Simulation summary

## BeB5P3 in R3m
GGA-PBE results
calculated density: 2.80 g/cm^3
energy above the lowest-energy combination of other phases: 296 meV per atom
cohesive energy per atom: 5.09 eV atom⁻¹

## LiGaSnF6 in Pc
r2SCAN meta-GGA results
calculated density: 4.22 g/cm^3
cohesive energy per atom: 4.20 eV atom⁻¹

## PdAuZn2 in I4/mmm
GGA-PBE results
calculated density: 11.81 g/cm^3
energy above the lowest-energy combination of other phases: 11 meV per atom
cohesive energy per atom: 2.62 eV atom⁻¹
DOS at the Fermi level: 0.34 per eV per atom

## MgBeI4 in I-42m, #121
r2SCAN+rVV10 results
calculated density: 4.20 g/cm^3
energy above the lowest-energy combination of other phases: 52 meV per atom
cohesive energy per atom: 2.80 eV atom⁻¹

## MnFeO(AsO4) in C2/c, #15
r2SCAN meta-GGA results
calculated density: 4.52 g/cm^3
energy above the lowest-energy combination of other phases: 64 meV per atom
cohesive energy per atom: 4.73 eV atom⁻¹
DOS at the Fermi level: 0.03 per eV per atom

## CsSmS2 in R-3m, #166
r2SCAN+rVV10 results
calculated density: 4.82 g/cm^3

## Rb2LiAgTe2 in P-4m2, #115
GGA-PBE results
calculated density: 4.48 g/cm^3
energy above the lowest-energy combination of other phases: -7 meV per atom
cohesive energy per atom: 2.60 eV atom⁻¹

## Cu2MgTe2 in P-3m1, #164
r2SCAN meta-GGA results
calculated density: 6.19 g/cm^3
energy above the lowest-energy combination of other phases: 113 meV per atom
cohesive energy per atom: 3.16 eV atom⁻¹

## Li4Cu7S7 in P3m1
r2SCAN meta-GGA results
calculated density: 4.16 g/cm^3
energy above the lowest-energy combination of other phases: 37 meV per atom
cohesive energy per atom: 3.66 eV atom⁻¹
DOS at the Fermi level: 0.43 per eV per atom

## SrZnSi2N4 in P6322, #182
r2SCAN meta-GGA results
calculated density: 4.14 g/cm^3
energy above the lowest-energy combination of other phases: 5 meV per atom
cohesive energy per atom: 5.14 eV atom⁻¹

## Na2MgPb in P63/mmc, #194
GGA-PBE results
calculated density: 3.91 g/cm^3
energy above the lowest-energy combination of other phases: -28 meV per atom
cohesive energy per atom: 1.80 eV atom⁻¹
DOS at the Fermi level: 0.05 per eV per atom

## SiB5C in C2/m, #12
GGA-PBE results
calculated density: 2.52 g/cm^3
cohesive energy per atom: 6.07 eV atom⁻¹

## hafnium titanate in P2/c, #13
r2SCAN meta-GGA results
calculated density: 6.33 g/cm^3
energy above the lowest-energy combination of other phases: 38 meV per atom
cohesive energy per atom: 7.26 eV atom⁻¹
experimental value: HfTiO4 (Pbcn): density = 7.21 g/cm³

## LiOH·H2O in Pm
r2SCAN+rVV10 results
calculated density: 1.57 g/cm^3
energy above the lowest-energy combination of other phases: 20 meV per atom
cohesive energy per atom: 3.76 eV atom⁻¹
experimental value: LiOH(H2O) (monoclinic, C2/m): density = 1.51 g/cm³

## Ti3VC3N in Pm-3m
r2SCAN meta-GGA results
calculated density: 5.28 g/cm^3
energy above the lowest-energy combination of other phases: 17 meV per atom
cohesive energy per atom: 6.93 eV atom⁻¹
DOS at the Fermi level: 0.35 per eV per atom

## scheelite-type rubidium periodate
r2SCAN meta-GGA results
calculated density: 4.01 g/cm^3
energy above the lowest-energy combination of other phases: 93 meV per atom
cohesive energy per atom: 2.98 eV atom⁻¹
experimental value: density = 3.92 g/cm³

## Fe2TiI6 in C2/m, #12
r2SCAN+U+rVV10 results
calculated density: 5.14 g/cm^3
energy above the lowest-energy combination of other phases: 3 meV per atom

## NbSe2Br2 in C2/m
rev-vdW-DF2 results
calculated density: 5.31 g/cm^3
energy above the lowest-energy combination of other phases: -14 meV per atom

## Tl2TcCl6 in Fm-3m
r2SCAN meta-GGA results
calculated density: 4.96 g/cm^3
energy above the lowest-energy combination of other phases: -118 meV per atom
cohesive energy per atom: 3.21 eV atom⁻¹

## UAuP in P63/mmc, #194
GGA-PBE results
calculated density: 12.68 g/cm^3
energy above the lowest-energy combination of other phases: 334 meV per atom
cohesive energy per atom: 4.60 eV atom⁻¹
DOS at the Fermi level: 1.47 per eV per atom

## Ti2CoAs2 in Pn-3m, #224
GGA-PBE results
calculated density: 6.09 g/cm^3
energy above the lowest-energy combination of other phases: 302 meV per atom
cohesive energy per atom: 4.88 eV atom⁻¹
DOS at the Fermi level: 0.36 per eV per atom

## SeO2 in Pbcm
r2SCAN+rVV10 results
calculated density: 4.40 g/cm^3
cohesive energy per atom: 3.52 eV atom⁻¹
experimental value: SeO2 (selenolite, tetragonal, P42/mbc): density = 4.161 g/cm³ (299 K, X-ray diffraction)

## Sr2CrRuO6 in Cmc21, #36
PBE+U results
calculated density: 5.52 g/cm^3

## K2MgZnSb2 in P-4m2, #115
rev-vdW-DF2 results
calculated density: 3.81 g/cm^3
energy above the lowest-energy combination of other phases: 19 meV per atom

## K2Mg(CO3)2 in R-3m
r2SCAN meta-GGA results
calculated density: 2.80 g/cm^3
energy above the lowest-energy combination of other phases: -12 meV per atom
cohesive energy per atom: 5.30 eV atom⁻¹
experimental value: density = 2.671 g/cm³ (single crystal)

## Rb2AgFeF6 in Fm-3m, #225
r2SCAN meta-GGA results
calculated density: 4.59 g/cm^3
energy above the lowest-energy combination of other phases: -18 meV per atom
cohesive energy per atom: 4.00 eV atom⁻¹

## YRuSi in Pnma, #62
r2SCAN meta-GGA results
calculated density: 6.76 g/cm^3
energy above the lowest-energy combination of other phases: 20 meV per atom
cohesive energy per atom: 5.89 eV atom⁻¹
DOS at the Fermi level: 0.76 per eV per atom

## TlLuOS in P63mc, #186
r2SCAN+rVV10 results
calculated density: 8.71 g/cm^3
cohesive energy per atom: 5.54 eV atom⁻¹

## RbZnGa2As3 in Immm, #71
r2SCAN+rVV10 results
calculated density: 4.67 g/cm^3
cohesive energy per atom: 2.91 eV atom⁻¹
DOS at the Fermi level: 0.123 per eV per atom

## WReB in C2/m
r2SCAN meta-GGA results
calculated density: 17.76 g/cm^3
cohesive energy per atom: 7.53 eV atom⁻¹
DOS at the Fermi level: 0.38 per eV per atom

## TiCuAs2 in P4/nmm
GGA-PBE results
calculated density: 6.86 g/cm^3
energy above the lowest-energy combination of other phases: 76 meV per atom
cohesive energy per atom: 4.09 eV atom⁻¹
DOS at the Fermi level: 0.55 per eV per atom

## Rb4ZnFe2GeS8 in P2, #3
r2SCAN meta-GGA results
calculated density: 3.15 g/cm^3
energy above the lowest-energy combination of other phases: 18 meV per atom
cohesive energy per atom: 3.64 eV atom⁻¹